First-principles data

hexagonal FeInO3 | r²SCAN+U | lowest energy among non-FM spin configurations, referenced to FM: -189 meV per magnetic atom
Y3Fe4Ni2Ge3Si3 (Imm2) | r2SCAN | lowest energy among non-FM spin configurations, referenced to FM: -13 meV per magnetic atom
CoF3 (cobalt trifluoride) (I4/m) | r²SCAN+U | lowest energy among non-FM spin configurations, referenced to FM: -164 meV per magnetic atom
Li3Mn2Fe3O8 (P1) | r2SCAN | lowest energy among non-FM spin configurations, referenced to FM: -353 meV per magnetic atom
Li2Ni2TeO6 (C2/m) | r²SCAN+U | lowest energy among non-FM spin configurations, referenced to FM: -4.9 meV per magnetic atom
Rb2CrTiCl6 (C2/m) | r²SCAN+U+rVV10 (remark: the magnetic order is undecided) | lowest energy among non-FM spin configurations, referenced to FM: -111 meV per magnetic atom
Sr2CoO4 (C2/m) | r²SCAN+U | lowest energy among non-FM spin configurations, referenced to FM: -30 meV per magnetic atom
Li2MoNF5 (P-1) | r2SCAN | lowest energy among non-FM spin configurations, referenced to FM: -62 meV per magnetic atom
LaAc3Fe4O12 (P42/nmc) | r²SCAN+U | lowest energy among non-FM spin configurations, referenced to FM: -263 meV per magnetic atom
CsTi2ICl4 (C2/m) | r²SCAN+U+rVV10 | lowest energy among non-FM spin configurations, referenced to FM: -74 meV per magnetic atom
KScV3O5 (Pm) | r²SCAN+U | lowest energy among non-FM spin configurations, referenced to FM: -228 meV per magnetic atom
Na2FeCrS4 (P2/m) | r2SCAN | lowest energy among non-FM spin configurations, referenced to FM: -60 meV per magnetic atom